rhombohedral ScAlO3 (scandium aluminate) in R3c, -3.6% uniaxial strain along [0001] / rigid-ion Morse (force field) / strain-induced change in total energy: 10.56 meV/atom / stress along the uniaxial loading direction (positive for tension): -9.335 GPa
HfVO4 in Pc, +1% biaxial strain in the (001) plane / PET-OMat-S (machine-learned potential) / strain-induced change in total energy: 2.380 meV/atom / average in-plane normal stress (+ tensile, − compressive): 3.481 GPa
orthorhombic PbSnSTe in Pmmn, +2.4% uniaxial strain along [001], other dimensions held / DFT (PBE) (remark: doubtful) / strain-induced change in total energy: 3.350 meV/atom
tetragonal Zr2TiSiO8 in I-4m2, -1% biaxial strain in the (001) plane / rigid-ion Morse (force field) / strain-induced change in total energy: 3.772 meV/atom / average in-plane normal stress (+ tensile, − compressive): -5.281 GPa
trigonal Ga4TeSe3 in P3m1, +2.25% uniaxial strain along [11-20] / DFT (LDA) / strain-induced change in total energy: 3.220 meV/atom / stress along the uniaxial loading direction (positive for tension): 1.805 GPa
BaPbSn2O6 in P4/mmm, -1.6% uniaxial strain along [110] / DFT (PBEsol) / strain-induced change in total energy: 2.669 meV/atom / stress along the uniaxial loading direction (positive for tension): -3.765 GPa
tetragonal BaSrHf2O6 in P4/mmm, -0.8% uniaxial strain along [100] / CHGNet 0.3.0+D3(BJ) (machine-learned potential) / strain-induced change in total energy: 0.835 meV/atom / stress along the uniaxial loading direction (positive for tension): -2.300 GPa
Cd4S2SeTe in R3m, +1% biaxial strain in the (0001) plane / Stillinger-Weber (force field) / strain-induced change in total energy: 1.873 meV/atom / average in-plane normal stress (+ tensile, − compressive): 1.053 GPa
Cd4HgSe5 in P3m1, +2.4% biaxial strain in the (0001) plane, other dimensions held / DFT (r2SCAN) / strain-induced change in total energy: 10.65 meV/atom / average in-plane normal stress (+ tensile, − compressive): 2.525 GPa
cubic Hf3NbO8 in Pm-3m, +1.5% biaxial strain in the (001) plane / PET-OMat-S (machine-learned potential) / strain-induced change in total energy: 8.385 meV/atom / average in-plane normal stress (+ tensile, − compressive): 8.062 GPa
orthorhombic MgCdHg2Te4 in Pmm2, -1.5% uniaxial strain along [001] / DFT (PBE) / strain-induced change in total energy: 0.558 meV/atom / stress along the uniaxial loading direction (positive for tension): -0.310 GPa
rhombohedral In4P2AsSb in R3m, -0.8% biaxial strain in the (0001) plane / GFN1-xTB (tight binding) / strain-induced change in total energy: 1.066 meV/atom / average in-plane normal stress (+ tensile, − compressive): -0.730 GPa
BaSbCl in Cc, +1.5% uniaxial strain along [010], other dimensions held / DFT (PBEsol) (remark: doubtful: a control may not isolate what it is meant to, or may not be quite as described) / strain-induced change in total energy: 1.577 meV/atom / stress along the uniaxial loading direction (positive for tension): 0.329 GPa
SrZrTe6, isolated sheet, +2.4% biaxial strain in its plane / MACE-MPA-0 (machine-learned potential) / strain-induced change in total energy: 11.41 meV/atom / mean in-plane 2D stress (positive = tensile): 3.036 N/m
Sn2SSe3 in Pm, +0.8% uniaxial strain along [001] / PET-OMAD-S+D3(BJ) (machine-learned potential) / strain-induced change in total energy: 0.351 meV/atom / stress along the uniaxial loading direction (positive for tension): 0.639 GPa
vacancy-ordered double perovskite rubidium hexabromostannate in Fm-3m, -0.5% biaxial strain in the (110) plane / DFT (PBE) / strain-induced change in total energy: 0.124 meV/atom / average in-plane normal stress (+ tensile, − compressive): -0.089 GPa